We ran PBEsol+SOC on IrNi<sub>2</sub>Co<sub>9</sub> (P-62m) and found that its electronic density of states near the Fermi level (within about 0.4 eV) is 1.095 states/eV per atom, its largest local magnetic moment (spin contribution) is 1.664 μB and its highest atom-resolved orbital moment m<sub>L</sub> in absolute value is 0.079 μB.
When RuLaNAs (P4/nmm) is calculated with hybrid DFT (HSE06), the lowest zone-center optical phonon frequency (negative if imaginary) is 79.19 cm^-1.